Computed values

Q: What does linear response in r²SCAN give for inverse perovskite Ti3InC?
A: The electron-phonon coupling constant is 0.29.

Task: estimate the linear response in PBEsol result for Ba3Au (space group P-3m1).
Answer: electron-phonon coupling constant 0.40

Task: estimate the linear response in PBEsol result for LiSr2PdH6 (space group P4/mmm).
Answer: electron-phonon coupling constant 0.46

Q: What does linear response in PBEsol give for TiNb2Cd (space group F-43m)?
A: The electron-phonon coupling constant is 0.76.